DFT-r2SCAN gives cubic MgO [Fm-3m] (remark: on a k-mesh that may miss the band edges) a calculated band gap energy Eg of 5.73 eV. Measurements on it find a band gap of 7.8 eV (magnesia).

LAK on r2SCAN geometries gives an In atom (bonded to 5 O at 2.08 to 2.29 Å) in amorphous In-Ga oxide (In:Ga = 3:1) (defect-free, quenched sample 1) (remark: such values missed their lab check, which had only other elements; a learned potential made the glass) a nuclear quadrupole interaction constant C_Q(¹¹⁵In) of -138 MHz.

LC-ωPBE-D3(BJ)/SMD//B3LYP-D4 predicts that the cleavage of the Si–Si bond in the Si cluster model Si(SiH3)F2-SiH3 by HCl in water (3 additional explicit water molecules, 1 M preassociated etchant, associative pathway) (remark: this method missed its lab check; the change with temperature is unreliable) has a log10 of the reaction rate per bond in 1/s from the Eyring equation at 80 °C with the preassociated etchant complex at 1 M of -6.9.

harmonic transition-state theory on optB88-vdW//rev-vdW-DF2 gives SiHF2* → SiHF* + F* on W(110) (remark: the same calculation in rev-vdW-DF2 missed its lab check on barriers) a 200 °C forward rate constant, log10(k/s⁻¹) of 9.5, a 300 °C forward rate constant, log10(k/s⁻¹) of 10.1, a 400 °C forward rate constant, log10(k/s⁻¹) of 10.5 and a log₁₀(k_−1/s⁻¹), reverse step, per site with θ = 1 for each reacting adsorbate, T = 300 °C of 8.7.

r2SCAN ΔSCF on r2SCAN+rVV10 geometries gives a C atom (bonded to 2 H, C and S) of intact adsorbed EtSH on Ru(0001), with a quarter layer of O in hcp hollows (2×2) (coverage 0.99 per nm²) (remark: not checked against measurements) a core-level C 1s binding-energy shift (relative to C bonded to 2 H, C and S in gaseous EtSH, after adding the adsorbate-free surface's work function) of -1.43 eV, an initial-state part of the C 1s shift (relative to C bonded to 2 H, C and S in gaseous EtSH, after adding the adsorbate-free surface's work function) of 1.06 eV and a final-state (screening) part of the C 1s shift (relative to C bonded to 2 H, C and S in gaseous EtSH, after adding the adsorbate-free surface's work function) of -2.49 eV.

r2SCAN-D4//rev-vdW-DF2 gives solid W(C5H12N2S)(CO)5 (C5H12N2S has SMILES CN(C)C(=S)N(C)C) (P21/c molecular crystal with 4 formula units in the primitive unit cell) (remark: the same calculation in rev-vdW-DF2 missed its lab check on differences between like compounds; melting and decomposition are ignored; this method overstates metal-organics' vapor pressures, on average over tenfold) a vapour pressure at 25 °C expressed as log₁₀(p/Pa) of -3.0, a vapour pressure at 100 °C expressed as log₁₀(p/Pa) of 1.3, a vapour pressure at 150 °C expressed as log₁₀(p/Pa) of 3.3, a vapour pressure at 200 °C expressed as log₁₀(p/Pa) of 4.9 and a T_sub(P_vap = 1 Torr) of 393 K.

DFT-PBEsol predicts that an isolated Al adatom on Al(111) with 0.25 ML of Si substituted into the surface layer (remark: the same calculation in r2SCAN+rVV10 missed its lab check on metal adatoms; the added element's arrangement is assumed) has an adsorption energy referenced to the isolated gas-phase atom (negative if bound) of -3.220 eV.

optB88-vdW//rev-vdW-DF2 gives the reaction CH2NH2* → CHNH2* + H* on Al/Ir-terminated IrAl(110) (remark: not checked against measurements) a reaction energy for separately adsorbed reactants and products of -0.21 eV.

DFT-r2SCAN predicts that an O atom (bonded to 2 In and 1 Ga; 3.87 Å from the defect) at an O vacancy holding two H (charge +2; as one H on metal and a hydroxyl; the missing O was bonded to 2 In, 1 Ga and 1 Zn; nearest metals Ga at 2.0 Å, In at 2.2 Å, Zn at 2.5 Å, In at 2.5 Å and Zn at 3.2 Å) in amorphous form of InGaZnO4 (remark: not checked against measurements; a learned potential made the glass; without the cell's charged background, about 0.2 eV higher per unit of positive charge; with the core hole its sign may differ) has an initial-state O 1s binding energy relative to the average for oxygen in the defect-free film of -0.05 eV and an initial-state chemical shift of the O 1s XPS binding energy from the same atom's defect-free value of -0.02 eV.

optB88-vdW//r2SCAN+rVV10 predicts that (cyclopentadienyl)tris(dimethylamido)hafnium adsorbed on amorphous WO3 surface bearing 4.1 OH groups per square nanometer, a model of the native oxide on W metal (in-plane cell area 1.46 nm²) (remark: not checked against measurements; one patch of a glass that a learned potential made) has a molecular adsorption energy (negative if bound) of -1.84 eV.

ωB97M-V//r2SCAN+rVV10 gives the reaction Al* + F* + H(Me2amd)(g) → Al(Me2amd)* + HF(g) (Me2amd = N,N'-dimethylacetamidinate) at a top Al atom (originally bonded to 3 O and 3 F) on fluorinated α-phase Al2O3(0001) with 15.3 F per square nanometre (1.37 nm² slab cell) (remark: not checked against measurements) a reaction energy for uptake of the ligand of 2.09 eV.

rev-vdW-DF2 predicts that SiCl3CH3 adsorbed on Si-terminated Mo3Si(110) (remark: this method missed its lab check on binding energies) has an adsorption free energy in the harmonic approximation at 200 °C and 10 Pa of 0.73 eV, an adsorption free energy in the harmonic approximation at 300 °C and 10 Pa of 0.97 eV and an adsorption free energy in the harmonic approximation at 400 °C and 10 Pa of 1.21 eV.